Simulation summary

With r2SCAN, we obtain for a (001)-oriented surface of PtBiSe (P2₁3) (9.7 Å thin film) an electronic DOS in a window of about ±0.2 eV centered on the Fermi energy of 0.397 states/eV per atom. Calculations on ZrIr₂Zn (Fm3̄m) with HSE06 yield an electronic DOS in a window of about ±0.2 eV centered on the Fermi energy of 0.058 states/eV per atom. Calculations on a thin (101̄1)-oriented layer of Au₃SnBi₃ (thickness ≈ 14 Å, indices referred to the ordered cell, Pb substituted for the outermost Bi) with r2SCAN yield an electronic DOS in a window of about ±0.2 eV centered on the Fermi energy of 0.340 states/eV per atom. Calculations on the (110) surface of Sc2FeAg (P4/mmm) (8.8 Å film) with HISS+SOC (remark: doubtful) yield an electronic DOS in a window of about ±0.2 eV centered on the Fermi energy of 0.444 states/eV per atom. Calculations on a thin (010)-oriented layer of Nb₃Mo₂Ru (slab thickness ca. 14 Å, Miller indices {110} referred to the underlying cubic lattice) with HSE06 (remark: doubtful) yield an electronic DOS in a window of about ±0.2 eV centered on the Fermi energy of 0.486 states/eV per atom. With r2SCAN+rVV10, we obtain for a (101̄0)-oriented surface of CoAl₆Ge₂ (P6̄2m) (11.5 Å thin film) an electronic DOS in a window of about ±0.2 eV centered on the Fermi energy of 0.317 states/eV per atom. With r2SCAN+SOC, we obtain for a (100)-oriented surface of NbWMo₄ (Cmm2) (6.3 Å thin film) an electronic DOS in a window of about ±0.2 eV centered on the Fermi energy of 0.925 states/eV per atom. Calculations on a (100)-oriented surface of Zr₂TiSi₂ (P4/mbm) (13.6 Å thin film) with LDA yield an electronic DOS in a window of about ±0.2 eV centered on the Fermi energy of 1.105 states/eV per atom. With PBEsol, we obtain for a (110) film of GaN (about 8 Å thick, with Al for the outermost Ga) an electronic DOS in a window of about ±0.2 eV centered on the Fermi energy of 0.057 states/eV per atom. With PBEsol+SOC, we obtain for the (110) surface of VNi2Al (P4/mmm) (3.7 Å film) an electronic DOS in a window of about ±0.2 eV centered on the Fermi energy of 1.065 states/eV per atom, a maximum atom-resolved spin moment of 0.611 μB and a magnitude of the largest atomic orbital magnetic moment of 0.004 μB. Calculations on a (112̄0)-oriented surface of SrCu₃ (R3̄m) (6.2 Å thin film) with HSE06 yield an electronic DOS in a window of about ±0.2 eV centered on the Fermi energy of 0.290 states/eV per atom. Calculations on Co₂PdNi (P6̄m2) with PBEsol yield an electronic DOS in a window of about ±0.2 eV centered on the Fermi energy of 1.117 states/eV per atom, a spin polarization P close to the Fermi level of -68.42 %, a shear modulus (VRH average) of 89.99 GPa, a Hill Young's modulus E_H of 237.8 GPa, an elastic stiffness constant C11 of 362.0 GPa and an elastic stiffness constant C12 of 166.7 GPa. With r2SCAN, we obtain for a (101)-oriented surface of La₃Zn₂ (I4/mmm) (7.3 Å thin film) an electronic DOS in a window of about ±0.2 eV centered on the Fermi energy of 0.942 states/eV per atom. With PBEsol, we obtain for a (100)-oriented surface of BaZn₂AsSb (P4/nmm) (4.8 Å thin film) an electronic DOS in a window of about ±0.2 eV centered on the Fermi energy of 0.327 states/eV per atom. With HSE06, we obtain for TiAuAl (P6̄m2) an electronic DOS in a window of about ±0.2 eV centered on the Fermi energy of 0.470 states/eV per atom and a mean Fermi velocity ⟨v_F⟩ of 4.666 10⁵ m/s. Calculations on UCuSb₂ (P4/nmm) with rMS-RPBEl yield an electronic DOS in a window of about ±0.2 eV centered on the Fermi energy of 1.895 states/eV per atom, a spin polarization P close to the Fermi level of 85.81 % and a maximum atom-resolved spin moment of 2.247 μB. With LDA, we obtain for FePd3Cu (Cmcm) an electronic DOS in a window of about ±0.2 eV centered on the Fermi energy of 0.633 states/eV per atom, a spin polarization P close to the Fermi level of -49.14 % and a maximum atom-resolved spin moment of 3.078 μB. Calculations on ScRh₄ (I4/m) with SCAN+rVV10 yield an electronic DOS in a window of about ±0.2 eV centered on the Fermi energy of 0.910 states/eV per atom. With r2SCAN+rVV10, we obtain for a (001)-oriented surface of PtNi₂B (Cmcm) (10.5 Å thin film) an electronic DOS in a window of about ±0.2 eV centered on the Fermi energy of 0.575 states/eV per atom. Calculations on a (110)-oriented surface of Pd₃AuZn₄ (P4/mmm) (10.2 Å thin film) with vdW-DF2 (remark: doubtful) yield an electronic DOS in a window of about ±0.2 eV centered on the Fermi energy of 0.293 states/eV per atom. Calculations on a (100) film of Y2Ni2Sn (about 7 Å thick (on the ordered crystal's own axes), with Cu for the outermost Ni) with BEEF-vdW yield an electronic DOS in a window of about ±0.2 eV centered on the Fermi energy of 0.621 states/eV per atom. Calculations on a (110)-oriented surface of Pt₃Zn₂ (P4/mmm) (4.0 Å thin film) with LDA yield an electronic DOS in a window of about ±0.2 eV centered on the Fermi energy of 0.607 states/eV per atom. With PBEsol, we obtain for a (100)-oriented surface of TaW (P1̄) (10.5 Å thin film) an electronic DOS in a window of about ±0.2 eV centered on the Fermi energy of 0.934 states/eV per atom. Calculations on a (100)-oriented surface of SrAgIn₂Sn (I4mm) (4.6 Å thin film) with PBEsol yield an electronic DOS in a window of about ±0.2 eV centered on the Fermi energy of 0.553 states/eV per atom.